First-principles data

When trisodium phosphide in Pm-3m is calculated with HISS, the mean electron mass is 0.27 m_e. We ran r2SCAN meta-GGA on lithium iodate in P6_3 and found that its mean electron mass is 0.74 m_e.